Simulation summary

non-crystalline SiO2 carrying 4.1 OH per nm² of surface, Cl atom (bonded to Nb; Cl-Nb 2.33 Å; one of 4 alike) of intact adsorbed NbCl5, 0.69 nm⁻² coverage
functional: PBEsol ΔSCF on r2SCAN+rVV10 geometries
remark: not checked against measurements; one small patch, and a learned potential made the glass; the surface is metastable, as it has a lower form
Cl 2p3/2 core-level binding energy shift ΔEB referenced to Cl in the 2.32 Å Cl–Nb bond of the free NbCl5 molecule: -1.00 eV